Computed values

At the SevenNet-0 (machine-learned potential) level, the point defect Ge(Te)⁰ in a sheet of germanium telluride (GeTe) (36-atom cell, Ge-rich) shows a defect formation enthalpy ΔHf of 0.61 eV.

According to GGA-PBEsol, the point defect V(Pt)⁰ (site 1 of 3) in Ba₂Pt₅Ga₄ in Fmmm (33-atom cell, from the pure elements) has a defect formation enthalpy ΔHf of 2.04 eV.

According to PET-OMAD-S (machine-learned potential), the point defect C(Si)⁰ (site 1 of 3) in Hf₂WSi₃C₆ in P3m1 (36-atom cell, from the pure elements) has a defect formation enthalpy ΔHf of 4.43 eV.

At the r2SCAN+D3(BJ)-ATM level, the point defect V(As)⁰ (site 1 of 2) in In₃PAs₂ in P2₁ (24-atom cell, from the pure elements) shows a defect formation enthalpy ΔHf of 2.84 eV.

According to BEEF-vdW, the point defect Zr(Ga)⁰ (11-fold site) in ZrMnGa₅ in P4/mmm (28-atom cell, from the pure elements) (remark: doubtful: it includes the strain energy of another functional's geometry) has a defect formation enthalpy ΔHf of 0.30 eV.

At the HSE06 level, the point defect V(Cu)⁰ in CuH₃NCl in I2₁3 (48-atom cell, from the pure elements) (remark: doubtful: it includes the strain energy of another functional's geometry) shows a defect formation enthalpy ΔHf of 2.22 eV.

According to LDA, the point defect V(N)⁰ (site 1 of 3) in In₂GaN₃ in P-4m2 (48-atom cell, from the pure elements) (remark: doubtful: it includes the strain energy of another functional's geometry) has a defect formation enthalpy ΔHf of 2.48 eV.

According to r2SCAN+D3(BJ)-ATM, the point defect Pd(Ag)⁰ (next to 8 Ba) in Ba₆PdAg₅ in C2/m (36-atom cell, from the pure elements) has a defect formation enthalpy ΔHf of -0.69 eV.

At the r²SCAN level, a neutral Mo vacancy (site 2 of 6) in HfVMo14 in Cmmm (32-atom cell, from the pure elements) shows a defect formation enthalpy ΔHf of 3.75 eV.

According to GGA-PBEsol, the point defect Co(Zr)⁰ (13-fold site) in Zr₄Co₇Ge₃Si₃ in R3m (34-atom cell, from the pure elements) has a defect formation enthalpy ΔHf of 2.78 eV.

At the r²SCAN level, the point defect V(Sc)⁰ (14-fold site) in Sc₅Sn₂Sb in I4/mcm (32-atom cell, from the pure elements) shows a defect formation enthalpy ΔHf of 1.53 eV.

At the HSE06 level, the point defect Mgᵢ⁰ in Mg₃AuN in Pm-3m (40-atom cell, from the pure elements) (remark: doubtful: it includes the strain energy of another functional's geometry) shows a defect formation enthalpy ΔHf of 2.88 eV.

At the BEEF-vdW level, the point defect V(Mg)⁰ (site 3 of 3) in Mg₅Ag₄Cu in P4/mmm (40-atom cell, from the pure elements) (remark: doubtful: it includes the strain energy of another functional's geometry) shows a defect formation enthalpy ΔHf of 1.36 eV.

At the HSE06 level, the point defect V(Ru)⁰ (site 1 of 4) in Ru₆CoCuAl₈ in P4/mmm (32-atom cell, from the pure elements) (remark: doubtful: it includes the strain energy of another functional's geometry) shows a defect formation enthalpy ΔHf of 1.60 eV.

According to r2SCAN+D3(BJ), the point defect Se(Sn)⁰ (site 3 of 3) in TaSn₃S₂Se₆ in P3m1 (48-atom cell, from the pure elements) has a defect formation enthalpy ΔHf of 2.21 eV.

According to GGA-PBEsol, a neutral W interstitial in HfW2C2 in R-3m (35-atom cell, from the pure elements) has a defect formation enthalpy ΔHf of 7.00 eV.

At the r²SCAN level, the point defect V(As)⁰ (site 1 of 2) in cobalt pyroarsenate (Co₂As₂O₇) in P1 (33-atom cell, from the pure elements) (remark: not the ground state; doubtful: it includes the strain energy of another functional's geometry) shows a defect formation enthalpy ΔHf of 6.33 eV.

At the GGA-PBEsol level, the point defect V(O)⁰ (6-fold site) in BaTi₄O₆ in P4/mmm (33-atom cell, from the pure elements) shows a defect formation enthalpy ΔHf of 5.52 eV.

At the r²SCAN level, the point defect Se(Ag)⁰ in Ag₄SnSe₅ in I4/m (40-atom cell, from the pure elements) shows a defect formation enthalpy ΔHf of 0.74 eV.

At the r²SCAN level, the point defect Oᵢ⁰ in Ti₃GeO₈ in P-4m2 (48-atom cell, from the pure elements) shows a defect formation enthalpy ΔHf of 1.30 eV.

At the r2SCAN+SOC level, the point defect Au(Ga)⁰ in AuCu₅Ga₂ in I4/mmm (32-atom cell, from the pure elements) (remark: doubtful: it includes the strain energy of another functional's geometry) shows a defect formation enthalpy ΔHf of 0.19 eV.

According to PET-MAD-S 1.6 (machine-learned potential), the point defect V(Te)⁰ (site 2 of 2) in Cd₂SeTe in Cm (32-atom cell, from the pure elements) has a defect formation enthalpy ΔHf of 2.58 eV.

According to r²SCAN, the point defect V(Co)⁰ in TiCoPtGa in R3m (32-atom cell, from the pure elements) has a defect formation enthalpy ΔHf of 0.06 eV.

According to HSE06, a neutral K vacancy (site 2 of 3) in K3NaZn2Sn2 in Pm (32-atom cell, from the pure elements) (remark: doubtful: it includes the strain energy of another functional's geometry) has a defect formation enthalpy ΔHf of 1.35 eV.